DFT results

Calculations on Al2 Ir1 Ta2 W3 (space group #99) with r²SCAN yield a computed bandgap energy of 0.0 eV. Calculations on Ag1 Pt1 Sc2 (space group #123) with HSE yield an E_form of -0.9 eV per atom. Calculations on In2Ga2BSb5 (space group I-4m2) with r²SCAN yield a density of states N(E) averaged over approximately EF ± 0.2 eV of 0.050 states/eV per atom. Calculations on LiSrAs (space group P4/nmm) with GGA-PBEsol yield a bulk modulus K of 43 GPa. Calculations on Li3 Mg1 Sc8 (space group #8) with r²SCAN yield an E_form of 0.1 eV per atom. With SevenNet-0 (machine-learned potential), we obtain for Co7 Rh1 Ta4 (space group #2) a transverse acoustic velocity vT in polycrystalline form of 1.928 km s⁻¹ and a θD^el of 275.5 K. With optB88-vdW, we obtain for Cu1 Ga1 Mg1 Rh1 (space group #216) a minimum optical phonon frequency ω_min at the Γ point (imaginary modes negative) of 120.2 cm-1. Calculations on As3 Cu1 Sn2 (space group #9) with r2SCAN+SOC yield an E_form of -0.1 eV per atom. With GGA-PBEsol, we obtain for ordered Sn0.5Ge0.25Si0.25 (space group #115) (at p = 8 GPa) a cell volume per atom of 25 Å^3/atom. With HSE, we obtain for boron monosulfide (space group #160) a computed minimum direct band gap of 4.215 eV. Calculations on AlPt2In (space group Cmcm) with DFT-LDA yield an E_form of -0.7 eV per atom. Calculations on ScSb3Se4Te2 (space group Pm) with r2SCAN+D3(BJ) yield a mean distance d_avg of the 6 nearest atoms from the Sc site of 2.844 Å. Calculations on Ca4 Ge1 P1 (space group #123) with MACE-MPA-0 (machine-learned potential) yield a cell volume per atom of 29 Å^3/atom. Calculations on LaAu2Zn2 (space group I4/mmm) (+1% uniaxial strain along [001]) with r²SCAN yield a cell volume per atom of 21 Å^3/atom. Calculations on Cd1 Mg2 S4 Zn1 (space group #160) with sX-LDA yield a computed bandgap energy of 1.8 eV. Calculations on As1 O3 Y1 (space group #160) with GGA-PBEsol yield a bulk modulus K of 73 GPa. With PET-OMAD-S (machine-learned potential), we obtain for Al1 Cd4 In1 Si2 Sr2 (space group #5) (at p = 1 GPa) (remark: without LO-TO splitting) a highest-frequency Γ mode without LO–TO splitting of 328 cm-1. With PET-OMAD-S+D3(BJ) (machine-learned potential), we obtain for AlInSbBi (space group Pmm2) a cell volume per atom of 32 Å^3/atom. With PET-OMAD-S (machine-learned potential), we obtain for Pb1 Pt1 S3 Se1 (space group #12) (remark: without LO-TO splitting) a highest-frequency Γ mode without LO–TO splitting of 314 cm-1. With r²SCAN, we obtain for Ag1 Cu1 Sc1 Zn1 (space group #216) a cell volume per atom of 16 Å^3/atom. With HSE, we obtain for Ge1 Ti2 (space group #129) an E_form of -0.6 eV per atom. With GGA-PBEsol, we obtain for ordered PbS0.75Se0.25 (space group #123) (remark: without LO-TO splitting) a highest-frequency Γ mode without LO–TO splitting of 205 cm-1. Calculations on Al3 As1 In1 P2 Sb1 (space group #38) (at p = 1.5 GPa) with r²SCAN yield a longest In–neighbour distance in the first coordination sphere of 2.680 Å and a change in cell volume of -2.031 %. Calculations on CrMo2Pt6Zn3 (space group Cmmm) with GGA-PBEsol (remark: not the ground state) yield a density of states N(E) averaged over approximately EF ± 0.4 eV of 0.622 states/eV per atom, a spin polarization ratio near the Fermi energy of 13.32 %, an arithmetic mean of the Voigt and Reuss shear moduli of 106.7 GPa, an isotropic Young's modulus in the Voigt–Reuss–Hill (VRH) scheme of 276.5 GPa, a maximum spin magnetic moment on a single atom of 1.442 μB and a ν_VRH of 0.296.